r2SCAN+rVV10 predicts that NH4ZnBr3 in P1 has an energy offset between the first and second valence bands of 0.05 eV.
r2SCAN+rVV10 gives CsK3Ag2Sb2 in Pm a cesium electric field gradient (V_zz) of -6.21 ×10²¹ V/m², a η of the EFG at Cs of 0.05, a Cs NQCC (absolute value) of 0.515 MHz, a highest ν_NQR(Cs) of 0.110 MHz, a silver electric field gradient (V_zz) of -18.9 ×10²¹ V/m² and a η of the EFG at Ag of 0.14.
r²SCAN predicts that Zr₂V₃Rh in #166 has an average Bader charge of Zr of 1.25 e, an average Bader charge of V of -0.07 e and an average Bader charge of Rh of -2.29 e.
r²SCAN gives Rb₃Cu₂PdF₉ in #164 an on-site magnetic moment m_Cu of 0.66 Bohr magnetons and an on-site magnetic moment m_Pd of -1.23 Bohr magnetons.
r²SCAN predicts that Hf₃AuN in #63 has an intensity reflection coefficient at 450 nm of 48 %, an intensity reflection coefficient at 550 nm of 50 %, an intensity reflection coefficient at 633 nm of 49 % and an intensity reflection coefficient at 650 nm of 48 %.
r²SCAN predicts that V2IrGa in Immm has an average Bader charge of V of 0.73 e, an average Bader charge of Ir of -1.58 e and an average Bader charge of Ga of 0.12 e.
r²SCAN gives Ta₂NiGe in #2 an average interband dielectric loss factor ε″ over the 800–2500 nm band of 38.
r²SCAN gives Rh₂TaAl in #123 a formation energy from the elements of -0.86 eV per atom.
r²SCAN predicts that Y₃RuGa in #69 has an average interband dielectric loss factor ε″ over the 800–2500 nm band of 37.
r²SCAN gives WMnRuAl in F-43m a shortest Mn–Al distance of 2.59 angstrom, a shortest Ru–Al distance of 2.59 angstrom and a shortest W–Mn distance of 2.59 angstrom.
r2SCAN+rVV10 shifted to the HSE06 gap predicts that AuIn₅Te₈ in #5 has a n_∞ of 3.17, an ion-clamped dielectric constant of 10.1, a real refractive index (589 nm) of 3.65, a double refraction at long wavelengths of 0.080, a Δn(589 nm) of 0.378 and a photon energy at which the direct absorption coefficient reaches 1 μm⁻¹ of 1.29 eV.
r²SCAN predicts that YTiSn in P4/nmm has a density of states at the Fermi level with spin-orbit coupling of 0.40 per eV per atom.